r2SCAN gives HfTi4Nb2 (R-3m) an incompressibility of 115 GPa.